DFT results

When a single Ir adatom at an A step (with a square microfacet), with Ag in every second site of its edge, of Ir(111) is calculated with RPBE (remark: the same calculation in r2SCAN+rVV10 missed its lab check on metal adatoms; the adatom is metastable, as it's lower once it enters or rearranges the surface; the added element's arrangement is assumed), the adatom binding energy at the foot of the step, relative to the free atom (negative if bound) is -5.797 eV. We ran PBEsol on a single Cu adatom at a B-type step on Cu(111) with Si in every other edge site (remark: the same calculation in r2SCAN+rVV10 missed its lab check on metal adatoms; the added element's arrangement is assumed) and found that its adatom binding energy at the foot of the step, relative to the free atom (negative if bound) is -3.765 eV. When an Co monomer at a B step, the kind with triangular microfacets, on Co(0001) is calculated with r2SCAN+rVV10 (remark: this method missed its lab check on metal adatoms), the adatom binding energy at the foot of the step, relative to the free atom (negative if bound) is -4.590 eV. We ran r2SCAN+rVV10 on a single Al adatom at a B step (with a triangular microfacet), with In in every second site of its edge, of Al(111) (remark: this method missed its lab check on metal adatoms; the adatom is metastable, as it's lower once it enters or rearranges the surface; the added element's arrangement is assumed) and found that its adatom binding energy at the foot of the step, relative to the free atom (negative if bound) is -3.343 eV. When an isolated Ru adatom at the B-type step of Ru(0001), triangular microfacet, with every third step-edge site occupied by Zn is calculated with PBEsol (remark: the same calculation in r2SCAN+rVV10 missed its lab check on metal adatoms; functionals disagree on its spin; the added element's arrangement is assumed), the adatom binding energy at the foot of the step, relative to the free atom (negative if bound) is -6.812 eV. We ran PBEsol on a single Ir adatom at a close-packed step of Ta(110) (remark: the same calculation in r2SCAN+rVV10 missed its lab check on metal adatoms) and found that its adatom binding energy at the foot of the step, relative to the free atom (negative if bound) is -9.522 eV. We ran r2SCAN+rVV10 on Cu/Pt(111) (single adatom, B step, triangular microfacet) (remark: this method missed its lab check on metal adatoms; the slab's magnetism may be an artefact) and found that its adatom binding energy at the foot of the step, relative to the free atom (negative if bound) is -4.249 eV. When Rh/Rh(111), single adatom at an A-type step with alternating Rh and W edge atoms is calculated with PBEsol (remark: the same calculation in r2SCAN+rVV10 missed its lab check on metal adatoms; the added element's arrangement is assumed), the adatom binding energy at the foot of the step, relative to the free atom (negative if bound) is -6.755 eV.